First-principles data

Au4Hf in #87
functional: DFT-r2SCAN
heat of formation: -0.42 eV atom⁻¹

AlCaNdO4 in #107
functional: PBEsol, Reuss's bound at 300 K
bulk modulus in the Reuss approximation at 300 K calculated with the PBEsol functional: 162 GPa